Calculations on a (100)-oriented surface of LaZn5Ga2 (No. 71) (10.1 Å film) with HSE06 hybrid DFT yield a calculated band gap Eg of 0.0 eV.
Calculations on Al3AsSb2 (No. 6) with HSE06 hybrid DFT yield a calculated largest energy gap near the Fermi level of 1.311 eV and a calculated energy gap between occupied and unoccupied states of 1.311 eV.
With GGA-PBEsol, we obtain for WSnF5 (No. 15) a formation energy from the elements of -1.9 eV per atom.
Calculations on Zn2Ge2SbP3 (No. 5) with r2SCAN meta-GGA yield a calculated band gap Eg of 1.0 eV.
Calculations on the (100) surface of TiMoCu (P4/nmm) (4.7 Å film) with GGA-PBEsol yield a γ_surf of 2.8 J/m2.
With GGA-PBEsol, we obtain for the point defect Cd_Li in Li2EuGeS4 (No. 121) (1 in 8) (remark: doubtful) a total magnetic moment per cell of 27.76 μB and a largest atomic spin magnetic moment of 6.826 μB.
Calculations on the neutral point defect V_In in ScIr2In (No. 123) (32-atom cell) with MVS yield a DOS near EF (about ±0.4 eV) of 0.346 states/eV per atom.
With HSE06 hybrid DFT, we obtain for LiCaAs (No. 129) a calculated largest energy gap near the Fermi level of 1.671 eV and a calculated energy gap between occupied and unoccupied states of 1.671 eV.
Calculations on the point defect Pb_Cu in stannite Cu2HgGeS4 (No. 121) (1 in 8) with PBEsol+D3(BJ) (remark: doubtful: it includes the strain energy of another functional's geometry) yield a ΔE_sub of 1.7 eV.
With EAM (force field), we obtain for the (0001) surface of ZrCu3 (P63/mmc) (4.2 Å film) a γ_surf of 1.2 J/m2.
With GGA-PBEsol, we obtain for a (100)-oriented surface of Sr2HfS4 (No. 55) (10.9 Å film) a CBM depth below vacuum of 3.6 eV.
Calculations on In substituting for Ge in alpha-GeTe (R3m) (1 in 27) with HSE06 hybrid DFT (remark: doubtful) yield a calculated largest energy gap near the Fermi level of 0.444 eV and a calculated energy gap between occupied and unoccupied states of 0.000 eV. In experiments on undoped GeTe (R3m), the optical gap is 0.8 eV (crystalline, approximate absorption edge, probably Burstein-shifted above the true gap).